pristine AlN (10$\bar{1}$0) facet, F atom (bonded to Al of the surface) of reacted F2 (split into 2 × F (on Al)), adsorbed at a surface density of 1.08 × 10¹⁴ per cm² by r2SCAN+rVV10 (remark: other products may be lower) -> interatomic distance of the F-Al bond (adsorbate to substrate) 1.67 angstrom, height h above the top non-H atom of the adsorbate-free slab 1.6 angstrom